Calculated properties

Within r²SCAN + SOC, holes in Ag₃SF (#146) (remark: The undoped crystal's own electrons and holes change the coefficient by 10 μV/K or more up to 10¹⁸ per cm³ at 600 K and up to 10¹⁹ at 900 K, and the second set's often at heavier doping and lower temperature too. Those values, of which some even have their sign reversed, hang on the gap, and on giving electrons and holes the same relaxation time. r2SCAN usually makes a gap too narrow. HSE06 gives these bands a gap of 1.43 eV) is found to have a maximum PF/τ at 300 K with a Seebeck coefficient of at least 100 μV/K in magnitude of 16 ×10¹⁰ W/(m K² s).
Dy5Sb3 (P63/mcm) was studied in r²SCAN+rVV10, where its cell volume per atom equals 27 Å^3/atom.